The (010) surface of NaMnF4 [P21/c] (ending in F over F and NaMn, from the bulk band edges) was studied in r²SCAN+U, where its IP equals 7.73 eV. Within r2SCAN, the (0001) facet of Ta4C3 [No. 160] (Ta-terminated, with C beneath) is found to have a workfunction of 5.04 eV. Nitrogen at the selenium position (NSe) in Ba2BiInSe5 [No. 36] (crystallographic site 4a located at 0, 0.04, 0.63) was studied in r²SCAN+rVV10 with HSE06 band edges (remark: further charges may be stable), where its (-/0) level relative to the valence band maximum equals 0.32 eV and its (-/0) level's depth below the conduction band minimum equals 1.46 eV. The (010) facet of Ag5BiO4 [No. 14] (terminated by half a layer of Ag, with O beneath) was studied in r2SCAN, where its average surface energy of the two slab faces equals 0.74 J/m², its empty surface state depth below E_C equals 0.45 eV and its azimuthally averaged mean surface stress (tensile > 0) equals 0.2 N/m. The (210) facet of zincblende magnesium telluride (terminated by half a layer of Mg, with Te beneath, from the bulk band edges) was studied in HSE06, where its IP equals 6.59 eV. Within r²SCAN with HSE06 band edges, hydrogen in an interstitial position (H_{i}) in bismuth scandium oxide [No. 161] (in the growth environment that most promotes this defect) is found to have an E_f(q = +1, E_F = E_VBM) of -1.43 eV and an E_f(q = -1, E_F = E_VBM) of 4.81 eV. Within r²SCAN with HSE06 band edges, Mg on Na's site in NaLuS2 [R-3m] (remark: further charges may be stable) is found to have a (0/+) level relative to the valence band maximum of 3.23 eV and a (0/+) level's depth below the conduction band minimum of 0.05 eV. Silicon at the gallium position (SiGa) in CuGa2AsTe2 [No. 119] was studied in DD-RSH-CAM, where its (0/+) level relative to the valence band maximum equals 1.14 eV and its (0/+) level's depth below the conduction band minimum equals 0.04 eV. The (111) facet of InF2 [No. 15] (F-terminated, with F beneath, from the bulk band edges) was studied in r2SCAN, where its EA equals 3.95 eV. An oxygen vacancy (VO) in cadmium pyroborate [No. 2] (most favourable growth environment for this defect, position 2i, (x, y, z) = (0.27, 0.7, 0.06)) was studied in r²SCAN with HSE06 band edges (remark: further charges may be stable), where its formation energy (E_F = E_g/2) equals 1.84 eV. Within HSE06, In on Ga's site next to S on N's site in wurtzite GaN [P63mc] is found to have a pairing energy for (In_{Ga}–S_{N})⁺ from In_{Ga}⁰ + S_{N}⁺ (positive means attraction) of -0.21 eV. The magnesium–nitrogen complex (MgSi–NO) in α-quartz silicon dioxide [No. 154] was studied in PBE0 (remark: Mg_Si–N_O can rearrange into a lower defect; the host may rearrange around Mg_Si(0)), where its pairing energy for (Mg_{Si}–N_{O})⁺ from Mg_{Si}⁰ + N_{O}⁺ (positive means attraction) equals 3.86 eV and its pairing energy for (Mg_{Si}–N_{O})⁰ from Mg_{Si}⁰ + N_{O}⁰ (positive means attraction) equals 2.81 eV. C on O's site in Bi2O2(SeO4) [Ccce] (site 16i at 0.16 0.18 0.41, in equilibrium with the phases into which the crystal would decompose) was studied in r²SCAN with HSE06 band edges (remark: further charges may be stable), where its E_f(q = +2, E_F = E_VBM) equals 3.44 eV, its E_f(q = +1, E_F = E_VBM) equals 5.07 eV and its E_f(q = 0, E_F = E_VBM) equals 7.13 eV. The (100) facet of TTCP (tetracalcium diphosphate monoxide) (terminated by Ca (out of CaO), with Ca, O (out of CaO), 2 O and O beneath, from the bulk band edges) was studied in r2SCAN, where its EA equals -0.20 eV. Within r²SCAN with HSE06 band edges, the silicon self-interstitial (Si_{i}) in pseudowollastonite-type strontium metasilicate (in the growth environment that most promotes this defect) (remark: further charges may be stable) is found to have an E_f(q = +4, E_F = E_VBM) of -9.36 eV, an E_f(q = +3, E_F = E_VBM) of -5.95 eV, an E_f(q = +2, E_F = E_VBM) of -4.11 eV, an E_f(q = +1, E_F = E_VBM) of 0.33 eV and an E_f(q = 0, E_F = E_VBM) of 5.13 eV. A zinc-on-sulfur antisite defect (ZnS) in MgZn3S4 [No. 121] was studied in r²SCAN with HSE06 band edges, where its (+/2+) level relative to the valence band maximum equals 1.89 eV, its (+/2+) level's depth below the conduction band minimum equals 1.73 eV, its (0/+) level relative to the valence band maximum equals 2.10 eV, its (0/+) level's depth below the conduction band minimum equals 1.51 eV, its (-/0) level relative to the valence band maximum equals 3.07 eV and its (-/0) level's depth below the conduction band minimum equals 0.55 eV. Within r²SCAN+rVV10 with HSE06 band edges, lanthanum at the strontium position (LaSr) in Sr2AlGeP [No. 11] (2e Wyckoff site, (x, y, z) = (0.23, 0.25, 0.96)) is found to have a (0/+) level relative to the valence band maximum of 0.67 eV and a (0/+) level's depth below the conduction band minimum of 0.02 eV. Within r²SCAN+rVV10 with HSE06 band edges, hydrogen in an interstitial position (H_{i}) in tetragonal bismuthyl chloride [No. 129] (in the growth environment that most promotes this defect) is found to have a formation energy (E_F = E_g/2) of 0.79 eV. Within r²SCAN with HSE06 band edges, an oxygen vacancy (VO) in scandium orthoaluminate perovskite [No. 62] (8d site (0.19, 0.56, 0.69)) is found to have a 0–0 transition energy for hole capture starting from charge state +1 of 3.32 eV, a relaxation energy for hole capture in charge state +1 of 1.17 eV, a mean energy of the phonons coupled to hole capture by a centre of charge +1 of 66 meV, a lower bound on the HR factor for hole capture at charge +1 of 17.8, a classical energy barrier for hole capture by multiphonon emission at charge +1 of 0.99 eV and an emission peak energy for radiative hole capture in charge state +1 of 2.15 eV. A molybdenum vacancy (VMo) in 3R-molybdenum(IV) selenide was studied in r²SCAN+rVV10 with HSE06 band edges, where its ZPL position for electron capture by a center of charge 0 equals 0.98 eV, its relaxation energy for electron capture in charge state 0 equals 0.08 eV, its photoluminescence peak energy for radiative recombination of a conduction-band electron with the defect in charge state 0 equals 0.90 eV and its spectral width of the emission at T = 300 K (e⁻ capture, initial q = 0) equals 0.15 eV. Within r²SCAN with HSE06 band edges, a lanthanum vacancy (VLa) in orthorhombic lanthanum scandium oxide [No. 62] is found to have a (3-/2-) level relative to the valence band maximum of 1.32 eV and a (3-/2-) level's depth below the conduction band minimum of 4.53 eV. A self-trapped electron in In2Se2S [I41md] was studied in r²SCAN+rVV10 (remark: no self-trapped carrier was found), where its E_ST equals 0.00 eV. Within r²SCAN+rVV10 with HSE06 band edges, S vacancy in KBiS2 [R-3m] (in the growth that favours it most) (remark: further charges may be stable) is found to have an E_f(q = +2, E_F = E_VBM) of -1.48 eV, an E_f(q = +1, E_F = E_VBM) of -0.06 eV and an E_f(q = 0, E_F = E_VBM) of 1.34 eV. Within r²SCAN+rVV10 with HSE06 band edges, Mg on In's site in Ba3In2P4 [C2/c] (in the growth that favours it most) is found to have an E_f(q = +2, E_F = E_VBM) of 0.88 eV, an E_f(q = +1, E_F = E_VBM) of 0.74 eV and an E_f(q = -1, E_F = E_VBM) of 1.04 eV.